Computed values

AmK<sub>4</sub>F<sub>10</sub> (C2/m) was studied in r²SCAN, where its magnetization M equals 0.0 μB per atom. Within r2SCAN+rVV10, ZrBaP (P4/nmm) is found to have a magnetization M of 0.0 μB per atom. Within r2SCAN+U+rVV10, CuAg<sub>2</sub>Rb<sub>3</sub>Cl<sub>8</sub> (C2/m) is found to have a magnetization M of 0.0 μB per atom. Within r2SCAN+U+rVV10, FeO<sub>3</sub> (C2/m) is found to have a magnetization M of 0.0 μB per atom. NaCl<sub>2</sub>F<sub>8</sub> (C2/c) was studied in r²SCAN, where its magnetization M equals 0.0 μB per atom. Zn<sub>2</sub>PdY<sub>8</sub> (C2/m) was studied in r²SCAN, where its magnetization M equals 0.0 μB per atom. Within r2SCAN+U, V<sub>4</sub>FeO<sub>12</sub> (P1) is found to have a magnetization M of 0.4 μB per atom. FeCl6 (P-1) was studied in r2SCAN+U+rVV10, where its magnetization M equals 0.0 μB per atom.